{"compound": "SbVP2Cl2", "space_group": "P-6m2", "method": "PBE+D3(BJ)", "density of states within about 0.2 eV of the Fermi energy [states/eV per atom]": 0.519, "spin polarisation near the Fermi level [%]": -3.76}
{"compound": "Hf3SnO8", "space_group": "P-43m", "method": "revPBE", "theoretical bandgap energy [eV]": 3.5}
{"compound": "PbZnO2", "space_group": "P4mm", "method": "rev-vdW-DF2", "E_f [eV/atom]": -1.2}
{"compound": "W2Se3S", "system": "two-dimensional crystal", "method": "GGA-PBE", "EA [eV]": 3.6}
{"compound": "CoPd3", "space_group": "P4/mmm", "system": "at 4 GPa", "method": "r²SCAN", "total magnetic moment per atom [Bohr magnetons per atom]": 0.8, "observed": "CoPd3 (phase not stated) at ambient pressure: saturation moment per atom = 0.84 μB"}
{"compound": "W3Ti2", "space_group": "I4/mmm", "method": "PET-OMAD-S (machine-learned potential)", "V/N [Å3/atom]": 16}
{"compound": "InAlN2", "space_group": "P3m1", "system": "+1.5% uniaxial strain parallel to [0001]", "method": "GGA-PBEsol", "CBM effective mass [m0]": 0.12}
{"compound": "InI (indium(I) iodide)", "system": "two-dimensional crystal, ε_yy = +1%, other strain components zero, y in-plane and ⊥ shortest lattice vector", "method": "GLLB-SC", "theoretical bandgap energy [eV]": 3.5}
{"compound": "ZrTi2N3", "space_group": "P-3m1", "system": "(0001) plane strained biaxially by +1.5%", "method": "GGA-PBEsol", "lattice strain Δd/d_0 of the (0001) planes [%]": -1.169}
{"compound": "InCl3 (indium(III) chloride)", "space_group": "R-3c", "method": "PBE+D3(BJ)", "theoretical bandgap energy [eV]": 2.0}
{"compound": "KF", "space_group": "Fm-3m", "system": "at 4 GPa", "method": "GW (G₀W₀@PBE)", "theoretical smallest direct gap [eV]": 10.28, "observed": "KF (Fm-3m) at ambient pressure: band gap = 10.8 eV"}
{"compound": "PtCo3GeS2", "space_group": "R-3m", "system": "with the lattice vectors of PtCo3SnS2", "method": "LDA", "density of states within about 0.2 eV of the Fermi energy [states/eV per atom]": 1.108, "spin polarisation near the Fermi level [%]": -23.20, "maximum atom-resolved spin moment [μ_B]": 0.789}